Simulation summary

Crystal  System  Functional  Remark  Result
interstitial B at the coincidence interface of Al3Sc(111) with Ti-terminated TiN(111)  one solute atom per 0.87 nm², matched at 1:4 surface cells, rotated by 0°, TiN strained by -3.4% and -3.4%  RPBE  the same calculation in r2SCAN missed its lab check; an idealized interface, with no sites tried inside the TiN; the conductor would break within itself first  Rice-Wang change in cleavage work per impurity atom (negative when embrittling), impurity left on the TiN side of the cleaved interface -0.35 eV
Si-site C at the commensurate tetragonal WSi2(110)/TiN(111) heterointerface, Ti-terminated on the TiN side  solute coverage 1 atom per 0.71 nm², 4:9 coincidence cell, 0.2° rotation, TiN strained 1.2% and 0.4%  GGA-PBEsol  the same calculation in r2SCAN missed its lab check; an idealized interface, with no sites tried inside the TiN; the conductor would break within itself first  Rice-Wang change in cleavage work per impurity atom (negative when embrittling), impurity left on the WSi2 side of the cleaved interface 0.19 eV
Ti-doped Σ5 (310)[001] symmetric tilt grain boundary of bcc Mo  one impurity atom per 0.78 nm²  GGA-PBEsol  only its sign in r2SCAN was checked against measurements  solute-induced change in the work of separation per solute atom in the Rice-Wang model, lowest-energy site on either fracture surface (negative = embrittling) -0.47 eV
S at the coincidence interface of Cu(111) with N-terminated WC-type TaN(0001)  one solute atom per 0.66 nm², matched at 4:3 surface cells, rotated by 30°, TaN strained by -0.6% and -0.6%  GGA-PBEsol  the same calculation in r2SCAN missed its lab check; an idealized interface, with no sites tried inside the TaN; the fracture surfaces are metastable  Rice-Wang change in cleavage work per impurity atom (negative when embrittling), impurity left on the TaN side of the cleaved interface -1.47 eV
Cl at the Σ9 (221)[1-10] symmetric tilt grain boundary in fcc Cu  one solute atom per 0.77 nm²  RPBE  only its sign in r2SCAN was checked against measurements  change in ideal work of separation per segregant atom, Rice-Wang thermodynamic model, segregant remaining at its as-fractured site (negative if embrittling) -2.69 eV
O at the coincidence interface of Cu(111) with N-terminated TiN(111)  one solute atom per 0.66 nm², matched at 4:3 surface cells, rotated by 30°, TiN strained by -2.4% and -2.4%  RPBE  the same calculation in r2SCAN missed its lab check; an idealized interface, with no sites tried inside the TiN  Rice-Wang change in cleavage work per impurity atom (negative when embrittling), impurity left on the TiN side of the cleaved interface -0.74 eV
H at the coincidence interface of Al(111) with Al2-terminated α-Al2O3(0001)  solute coverage 1 atom per 0.83 nm², 3:1 coincidence cell, 30° rotation, Al2O3 strained 2.8% and 2.8%  r²SCAN  this method missed its lab check; an idealized interface, with no sites tried inside the Al2O3; the interface's composition is only metastable; the fracture surfaces are metastable; may not be fully relaxed; the host has moments that may be an artifact; the conductor would break within itself first  Rice-Wang change in cleavage work per impurity atom (negative when embrittling), impurity left on the Al2O3 side of the cleaved interface -1.15 eV; change in work of separation per unit area, solute on the Al2O3 fracture surface -0.22 J m⁻²
O (interstitial) at the (110) RuAl // (0001) Ti coincidence interface  1 solute per 1.26 nm², 10:18 surface unit cell match, twist angle 5.3°, Ti strain -2.2% and -4.2%  GGA-PBEsol  the same calculation in r2SCAN missed its lab check; an idealized interface, with no sites tried inside the Ti; a lower, rearranged form isn't counted; the conductor would break within itself first  Rice-Wang change in cleavage work per impurity atom (negative when embrittling), impurity left on the RuAl side of the cleaved interface 1.27 eV
S substituting for Al at the coincidence interface of Al3Sc(111) with two sheets of graphene  one solute atom per 0.87 nm², matched at 3:16 surface cells, rotated by 30°, graphene strained by 1.8% and 1.8%  r2SCAN+rVV10  the same calculation in r2SCAN missed its lab check; an idealized interface, with no sites tried inside the graphene  Rice-Wang change in cleavage work per impurity atom (negative when embrittling), impurity left on the Al3Sc side of the cleaved interface 0.02 eV; change in work of separation per unit area, solute on the Al3Sc fracture surface 0.00 J m⁻²
O at the coincidence interface of Cu(111) with Si-terminated 3C-SiC(111)  one solute atom per 0.72 nm², matched at 13:9 surface cells, rotated by 13.9°, SiC strained by -1.4% and -1.4%  r²SCAN  this method missed its lab check; an idealized interface, with no sites tried inside the SiC; the conductor would break within itself first; includes a transfer of charge that parted faces wouldn't have  Rice-Wang change in cleavage work per impurity atom (negative when embrittling), impurity left on the SiC side of the cleaved interface -1.45 eV; change in work of separation per unit area, solute on the SiC fracture surface -0.32 J m⁻²
Cu at the Rh/TiN coincidence phase boundary with (111) planes facing each other and N-terminated TiN  solute coverage 1 atom per 1.00 nm², 16:13 coincidence cell, 13.9° rotation, TiN strained -0.4% and -0.4%  r²SCAN  this method missed its lab check; an idealized interface, with no sites tried inside the TiN; the host has moments that may be an artifact  Rice-Wang change in cleavage work per impurity atom (negative when embrittling), impurity left on the TiN side of the cleaved interface 0.15 eV; change in work of separation per unit area, solute on the TiN fracture surface 0.02 J m⁻²
interstitially dissolved O at the [001] symmetric tilt Σ5 (210) boundary in CsCl-type NiAl  one impurity atom per 0.73 nm²  RPBE  not checked against measurements  change in ideal work of separation per segregant atom, Rice-Wang thermodynamic model, segregant remaining at its as-fractured site (negative if embrittling) -0.97 eV
Cl_Co substitutional defect at the Σ5 (310)[001] symmetric tilt GB in CoSi2 (fluorite)  one impurity atom per 0.89 nm²  r²SCAN  not checked against measurements; the host has moments that may be an artifact; the fracture surfaces are metastable  solute-induced change in the work of separation per solute atom in the Rice-Wang model, lowest-energy site on either fracture surface (negative = embrittling) -5.02 eV; change in ideal work of separation per area, solute in its most stable free-surface site on either side -0.90 J m⁻²; E_seg^FS (substitutional in bulk CoSi2 → lowest-energy site on either fracture surface, negative = bound) -5.77 eV
S substituting for Ni at the Σ11 (113)[1-10] symmetric tilt grain boundary in fluorite NiSi2  one solute atom per 0.72 nm²  GGA-PBEsol  not checked against measurements  change in ideal work of separation per segregant atom, Rice-Wang thermodynamic model, segregant remaining at its as-fractured site (negative if embrittling) -1.84 eV
Cl substituting for Si at the metastable form of the coincidence interface of C54 TiSi2(001) with N-terminated wurtzite AlN(000-1)  solute coverage of one atom per 0.79 nm², surface unit cells matched 4:9, relative rotation 0.1°, 2.5% and 1.9% strain on AlN, a < b < c setting  GGA-PBEsol  the same calculation in r2SCAN missed its lab check; an idealized interface, with no sites tried inside the AlN; the clean interface may be only metastable; the conductor would break within itself first  Rice-Wang change in cleavage work per impurity atom (negative when embrittling), impurity left on the TiSi2 side of the cleaved interface -1.79 eV
Mo at the Σ7 (0001) twist GB in hcp Ru  one impurity atom per 1.33 nm²  RPBE  only its sign in r2SCAN was checked against measurements  solute-induced change in the work of separation per solute atom in the Rice-Wang model, lowest-energy site on either fracture surface (negative = embrittling) -0.23 eV
Ti substituting for Ru at the metastable form of the coincidence interface of RuAl(110) with O-terminated α-quartz SiO2(0001)  solute coverage 1 atom per 1.26 nm², 10:6 coincidence cell, 0° rotation, SiO2 strained 1.1% and -1%  r²SCAN  this method missed its lab check; an idealized interface, with no sites tried inside the SiO2; the partner has distorted; the clean interface may be only metastable; the host has moments that may be an artifact; the interface was relaxed in a higher electronic state; the conductor would break within itself first; the fracture surfaces are metastable; the bare oxygen-rich face may have a lower form  Rice-Wang change in cleavage work per impurity atom (negative when embrittling), impurity left on the RuAl side of the cleaved interface 1.31 eV; change in work of separation per unit area, solute on the RuAl fracture surface 0.17 J m⁻²
Cl substituting for Al at the metastable form of the coincidence interface of IrAl(110) with O-terminated α-quartz SiO2(0001)  one solute atom per 1.27 nm², matched at 10:6 surface cells, rotated by 0°, SiO2 strained by 1.4% and -0.6%  GGA-PBEsol  the same calculation in r2SCAN missed its lab check; an idealized interface, with no sites tried inside the SiO2; the partner has distorted; the clean interface may be only metastable; a lower, rearranged form isn't counted; the conductor would break within itself first; the fracture surfaces are metastable; the bare oxygen-rich face may have a lower form  Rice-Wang change in cleavage work per impurity atom (negative when embrittling), impurity left on the IrAl side of the cleaved interface -4.30 eV
Ag at the coincidence interface of Mo(001) with TiN(001)  one solute atom per 0.79 nm², matched at 8:9 surface cells, rotated by 45°, TiN strained by -0.7% and -0.7%  r²SCAN  this method missed its lab check; an idealized interface, with no sites tried inside the TiN  Rice-Wang change in cleavage work per impurity atom (negative when embrittling), impurity left on the TiN side of the cleaved interface 1.83 eV; change in work of separation per unit area, solute on the TiN fracture surface 0.37 J m⁻²
S-for-Si substitution at the (111) twin interface in MnP-type NiSi  one impurity atom per 1.14 nm²  GGA-PBEsol  not checked against measurements; the cut leaves faces that lie above the crystal's plain ones  solute-induced change in the work of separation per solute atom in the Rice-Wang model, lowest-energy site on either fracture surface (negative = embrittling) -1.64 eV
Cl substituting for Al at the Σ5 (210)[001] symmetric tilt grain boundary in CsCl-type RuAl  one solute atom per 1.19 nm²  r²SCAN  not checked against measurements; the host has moments that may be an artifact  change in ideal work of separation per segregant atom, Rice-Wang thermodynamic model, segregant remaining at its as-fractured site (negative if embrittling) -2.13 eV; ΔW_sep (solute at its as-cleaved surface site) -0.29 J m⁻²; surface binding energy of the solute with respect to a substitutional site in bulk RuAl, solute left in place on cleavage, negative for binding -3.27 eV
C on an interfacial Si site (coincidence interface, Si-terminated CoSi2(111) / Ti(0001))  1 solute per 0.86 nm², 7:12 surface unit cell match, twist angle 10.9°, Ti strain -2.2% and -2.2%  r²SCAN  this method missed its lab check; an idealized interface, with no sites tried inside the Ti; the partner has distorted; the fracture surfaces are metastable; the host has moments that may be an artifact; the interface was relaxed in a higher electronic state; a lower, rearranged form isn't counted; the conductor would break within itself first  Rice-Wang change in work of separation per solute atom, solute on the Ti fracture surface (negative if embrittling) 0.27 eV; areal change in interface separation energy caused by the solute, solute left on the Ti surface 0.05 J m⁻²
P-for-Si substitution at the (114)[1-10] symmetric tilt grain boundary in MoSi2 with the C11b structure  one impurity atom per 0.81 nm²  GGA-PBEsol  not checked against measurements; the fracture surfaces are metastable  solute-induced change in the work of separation per solute atom in the Rice-Wang model, lowest-energy site on either fracture surface (negative = embrittling) -0.38 eV
boron at the coincidence-lattice interface of molybdenum (110) with the (0001) face of β-phase Si3N4  solute coverage 1 atom per 1.05 nm², 15:2 coincidence cell, 19.5° rotation, Si3N4 strained 3.6% and 1.5%  r²SCAN  this method missed its lab check; an idealized interface, with no sites tried inside the Si3N4; the fracture surfaces are metastable  Rice-Wang change in work of separation per solute atom, solute on the Mo fracture surface (negative if embrittling) -0.17 eV; areal change in interface separation energy caused by the solute, solute left on the Mo surface -0.03 J m⁻²
W at the coincidence interface of Rh(111) with β-Si3N4(0001)  one solute atom per 1.56 nm², matched at 25:3 surface cells, rotated by 30°, Si3N4 strained by 2% and 2%  RPBE  the same calculation in r2SCAN missed its lab check; an idealized interface, with no sites tried inside the Si3N4; includes a transfer of charge that parted faces wouldn't have  Rice-Wang change in cleavage work per impurity atom (negative when embrittling), impurity left on the Si3N4 side of the cleaved interface 3.70 eV
interstitial O at the coincidence interface of Pnma NiSi(010) with Ta-terminated WC-type TaN(0001)  solute coverage 1 atom per 1.42 nm², 5:19 coincidence cell, 7.4° rotation, TaN strained 3.5% and -3%  r²SCAN  this method missed its lab check; an idealized interface, with no sites tried inside the TaN; the host has moments that may be an artifact; the conductor would break within itself first  Rice-Wang change in cleavage work per impurity atom (negative when embrittling), impurity left on the TaN side of the cleaved interface -2.47 eV; change in work of separation per unit area, solute on the TaN fracture surface -0.28 J m⁻²
Ti segregated at the Σ5 (310)[001] symmetric tilt grain boundary in fcc Ir  one impurity atom per 0.94 nm²  GGA-PBEsol  only its sign in r2SCAN was checked against measurements  solute-induced change in the work of separation per solute atom in the Rice-Wang model, lowest-energy site on either fracture surface (negative = embrittling) -0.06 eV
interstitial C at the coincidence interface of C54 TiSi2(001) with Ta-terminated WC-type TaN(0001)  solute coverage of one atom per 1.38 nm², surface unit cells matched 7:19, relative rotation 4.2°, -1.2% and -1.8% strain on TaN, a < b < c setting  GGA-PBEsol  the same calculation in r2SCAN missed its lab check; an idealized interface, with no sites tried inside the TaN; the conductor would break within itself first  Rice-Wang change in cleavage work per impurity atom (negative when embrittling), impurity left on the TiSi2 side of the cleaved interface -0.09 eV
S substituting for Mo at the coincidence interface of tetragonal MoSi2(110) with Ta-terminated WC-type TaN(0001)  one solute atom per 0.71 nm², matched at 4:9 surface cells, rotated by 0.1°, TaN strained by 2.8% and 2.5%  r²SCAN  this method missed its lab check; an idealized interface, with no sites tried inside the TaN; the host has moments that may be an artifact; the conductor would break within itself first  Rice-Wang change in cleavage work per impurity atom (negative when embrittling), impurity left on the MoSi2 side of the cleaved interface -3.01 eV; change in work of separation per unit area, solute on the MoSi2 fracture surface -0.68 J m⁻²
interstitial F atom at the Ru(0001)/CoSi2(111) coincidence interface with Si termination on the CoSi2 side  1 solute per 0.86 nm², 7:13 surface unit cell match, twist angle 5.2°, Ru strain 2% and 2%  r²SCAN  this method missed its lab check; an idealized interface, with no sites tried inside the Ru; the conductor would break within itself first  Rice-Wang change in work of separation per solute atom, solute on the Ru fracture surface (negative if embrittling) -2.63 eV; areal change in interface separation energy caused by the solute, solute left on the Ru surface -0.49 J m⁻²
Cl substituting for Co at the coincidence interface of B20 CoSi(001) with Ti-terminated TiN(111)  one solute atom per 1.15 nm², matched at 6:15 surface cells, rotated by 0°, TiN strained by 1.5% and -2.4%  GGA-PBEsol  the same calculation in r2SCAN missed its lab check; an idealized interface, with no sites tried inside the TiN; the interface was relaxed in a higher electronic state; the conductor would break within itself first  Rice-Wang change in cleavage work per impurity atom (negative when embrittling), impurity left on the CoSi side of the cleaved interface -3.45 eV
Mo at the Σ7 (321)[-111] symmetric tilt grain boundary in fcc Rh  one solute atom per 0.81 nm²  GGA-PBEsol  only its sign in r2SCAN was checked against measurements  solute-induced change in the work of separation per solute atom in the Rice-Wang model, lowest-energy site on either fracture surface (negative = embrittling) -0.24 eV